Calculated properties

crystal & symmetry & system & method & remark & result \\
\hline
Ti & P6₃/mmc, No. 194 & Pd substitutional & RPBE on r²SCAN geometries & not checked against measurements & solution energy (against bulk Pd) -0.83 eV \\
amorphous In-Zn-O with In:Zn = 5:1 & - & O atom (bonded to 3 In; 2.24 Å from the defect) at an O vacancy (charge +2; the missing O was bonded to 3 In; nearest metals In at 2.5 Å, In at 2.6 Å, In at 2.6 Å, In at 3.4 Å and In at 3.4 Å) & LAK on r²SCAN geometries & such values missed their lab check; a learned potential made the glass; the sign means little, as η is near 1 & quadrupole coupling C_Q of ¹⁷O -2.37 MHz \\
reaction Ta((CH3)3CN)(N(CH3)2)(NH)* + H* → Ta((CH3)3CN)(NH)* + HN(CH3)2* on N-terminated ε-TaN(10-11) & - & - & rev-vdW-DF2 & this method missed its lab check; the saddle is only one stage's, and another may be higher; DFT didn't follow the whole path & activation barrier from the separately adsorbed reactants 2.47 eV \\
ZrCl4 adsorbed on fluorinated wurtzite ZnO(0001), with 5.6 bridging F per nm² & - & coverage 0.92 per nm², intact & HSE06-D3//r²SCAN+rVV10 & not checked against measurements; the slab has an unscreened polarization field; at best metastable, as a reacted form is lower in r2SCAN+rVV10; a bond of the surface opens & adsorption energy (negative if bound) -3.14 eV \\
loss of one I atom from adsorbed CH₂CH₂I to the Pt(111) surface, leaving C₂H₄* and I* & - & - & optB88-vdW//rev-vdW-DF2 & not checked against measurements & reaction energy (each species adsorbed separately) -1.41 eV \\
clean AlAs(001) with the β form of the centred (4×4) reconstruction & - & reaction PH2C(CH3)3(g) → PHC(CH3)3* + H* (dissociative adsorption) at the two atoms of one dimer (bare As and bare As), middle dimer of its block, 1.28 nm² cell & HSE06-D3(BJ)//r²SCAN+rVV10 & r2SCAN+rVV10 missed its lab check on barriers & activation barrier (from the adsorbed state) 1.95 eV; transition-state energy (relative to the separated reactants) 1.35 eV; overall barrier (largest rise from any state to a later one) 1.95 eV \\
neutral Ge–O bond hydrolysis in Ge(OH)₃–OGe(OH)₃ (GeO₂ cluster model) in water & - & associative route in pure H₂O, 2 explicit waters in addition to the reactants & ωB97M-V/SMD//B3LYP-D4 & this method missed its lab check & electronic energy of the reactant complex relative to the separated reactants -64.4 kJ/mol; electronic energy of the first transition state relative to the separated reactants (Ge-O forms) -35.7 kJ/mol; electronic energy of the first intermediate relative to the separated reactants (adduct) -46.7 kJ/mol; electronic energy of the second transition state relative to the separated reactants (2 H transfers) -12.6 kJ/mol; electronic energy of the second intermediate relative to the separated reactants (adduct) -18.2 kJ/mol; electronic energy of the third transition state relative to the separated reactants (Ge-O breaks and 2 H transfers) -8.3 kJ/mol \\
H/Ge(111) at a coverage of one H on every top-layer Ge atom & - & etch step (*Ge)SiF3 + H2O(g) → *GeH + SiF3(OH)(g) (H2O breaking the last Si-Ge back bond), cell area 1.25 nm² & r²SCAN+rVV10 & this method missed its lab check on barriers & activation barrier (from the adsorbed state) 1.33 eV; transition-state energy (relative to the separated reactants) 1.09 eV; reverse barrier (from the adsorbed products) 2.11 eV; overall barrier (largest rise from any state to a later one, desorption included) 1.33 eV \\
Si–H cleavage reaction of SiH₂(OH)-H with HF₂⁻ in water & - & 3 added explicit waters, c(etchant) = 1 mol/L, along the associative path & DLPNO-CCSD(T)/CBS//B3LYP-D4 plus ωB97M-V/SMD solvation & this method missed its lab check & Gibbs energy barrier at 25 °C (largest rise from the reactants or any minimum reached first) 60.0 kJ/mol; log10 of the Eyring rate per bond in s⁻¹ (25 °C, 1 mol/L of etchant) 2.3 \\
reaction Cu(P(CH3)3)(Cp)* → Cu(P(CH3)3)* + (Cp)* on Al-terminated θ-CuAl2(001) precovered with 6.6 CH3 per nm² & - & supercell area of 1.83 nm² & harmonic transition-state theory on r²SCAN+rVV10//rev-vdW-DF2 & the same calculation in rev-vdW-DF2 missed its lab check on clean surfaces' barriers; the saddle has no imaginary mode on a rigid slab; the surface itself rearranges; the layer rearranges into a higher form than its reference, and a lower one may exist; may be too fast, as any rise to the separated fragments isn't counted & log10 of the reaction probability per collision from the gas (300 °C, if the layer doesn't block it) -4.2 \\
an extra Co atom in borophosphosilicate glass with three B and two P to 14 Si & - & charge +1, mean over cells & r²SCAN & not checked against measurements; the glass is a bond-switching model & barrier to migrate 10 Å from its lowest site 1.72 eV \\
nonpolar orthorhombic Pbcn polymorph of HfO₂ at cation fractions of 3.12% Mg and 3.12% W & - & zero pressure, one Hf₃₀MgWO₆₄ SQS & HSE06 on r²SCAN+rVV10 geometries & not checked against measurements & highest filled level relative to the polar Pca21 phase's (aligned at the anions) -0.33 eV; lowest empty level relative to the polar Pca21 phase's (aligned at the anions) 0.27 eV \\
W & Pm3̄n, No. 223 & He at a vacancy trap site, energetically preferred site on the W sublattice & r²SCAN & not checked against measurements & log10 of the vacancies per host atom needed to trap half of the He (100 °C) -52.8; log10 of the vacancies per host atom needed to trap half of the He (400 °C) -28.8; log10 of the vacancies per host atom needed to trap half of the He (800 °C) -17.7 \\
Al on Hf's site near the interface of amorphous HfO2 on amorphous Al2O3 & - & 1.6 Å into the amorphous HfO2 from interface 2, at a site bonded to 7 O & HSE06 & one site in one model & net spin moment (charge state -1) 0.00 μB; length of the Al atom's shortest bond, to O (charge state -1) 1.719 Å; intrinsic atomic orbital (IAO) charge of the Al atom (charge state -1) 1.23 e \\
Al(CH₃)₂Cl* → Al(CH₃)₂* + Cl* on Al-precovered Al/Sc-terminated Al₃Sc(111) (16.4 Al/nm²) & - & supercell area of 1.16 nm² & r²SCAN+rVV10//rev-vdW-DF2 & the same calculation in rev-vdW-DF2 missed its lab check on clean surfaces' barriers; the surface itself rearranges; an adsorbed state may be short-lived & activation barrier from the adsorbed reactant 0.44 eV \\
Y-O bond breaking by H₂O₂(aq), without O-O scission, in Y₂O₃ modeled as an YF₂(H₂O)-OY(OH)₂(H₂O) cluster & - & 3 additional explicit H₂O, etchant at 1 mol L⁻¹, path starting with binding of the new group at the metal center & r²SCAN-D4/SMD//B3LYP-D4 & this method missed its lab check; includes the metal's uptake of water; the metal may hold too few waters; forms with a further bridge, which can be much lower, were left out & Gibbs energy of the product complex relative to the separated reactants (25 °C) -88.4 kJ/mol \\